Nb4WMo3 (P4/mmm) by DFT (r2SCAN) => ratio of absorption cross-section to particle volume for a small sphere suspended in water at wavelengths of 400 to 700 nm 12 μm²/μm³, ratio of absorption cross-section to particle volume for a small sphere suspended in water at wavelengths of 700 to 1350 nm 3.8 μm²/μm³